Simulation summary

| Formula | Space group | Functional | Shear modulus G [GPa] | Young's modulus [GPa] | Lateral contraction ratio ν | Mass per unit volume [g/cm³] | Hydrostatic bulk modulus [GPa] | Universal anisotropy index A^U |
|---|---|---|---|---|---|---|---|---|
| CaPdIn2 | Cmcm | r²SCAN | 29.5 | 77.2 | 0.31 | 6.87 | 66.0 | 0.60 |
| Nb3V2B6 | #65 | r²SCAN | 220 | 523 | 0.19 | 6.73 | 281 | 0.10 |
| La3MnAl3Sn2 | #189 | r²SCAN | 41.2 | 102 | 0.23 | 5.81 | 62.9 | 0.91 |
| Ir2ZrAl | #123 | r²SCAN | 100 | 262 | 0.31 | 13.4 | 226 | 0.20 |
| spinel MnCr2S4 | Fd-3m | r²SCAN | 37.0 | 97.4 | 0.32 | 3.70 | 88.2 | 0.31 |
| SrAgAl3 | #107 | r²SCAN | 37.8 | 94.8 | 0.25 | 4.21 | 63.6 | 0.41 |
| La3RhSe2 | I4/mmm | r²SCAN+rVV10 | 31.9 | 82.9 | 0.30 | 6.75 | 67.7 | 1.2 |
| NiCu3 | #221 | r²SCAN | 58.4 | 158 | 0.35 | 9.30 | 179 | 2.1 |
| NdPd2As2 | #139 | r²SCAN | 38.6 | 104 | 0.35 | 8.82 | 115 | 0.43 |
| Sm2CuAs3O | #62 | r²SCAN | 46.1 | 118 | 0.28 | 7.34 | 90.9 | 0.52 |
| NbV3C2As2 | P3m1 | r²SCAN | 128 | 320 | 0.25 | 7.00 | 213 | 0.36 |
| mu-Mo6Co7 | - | r²SCAN | 83.1 | 223 | 0.34 | 9.84 | 236 | 0.29 |
| YPtGa2Al4 | P4/mmm | r²SCAN | 55.6 | 142 | 0.27 | 6.07 | 105 | 0.30 |
| FeNi4Cu3 | #139 | r²SCAN | 76.1 | 202 | 0.33 | 9.08 | 193 | 1.9 |
| Ti6MoZn5 | Cmmm | r²SCAN | 51.8 | 138 | 0.33 | 6.40 | 132 | 3.8 |
| Y3CoNi8 | #166 | r²SCAN | 52.2 | 139 | 0.33 | 7.77 | 137 | 0.20 |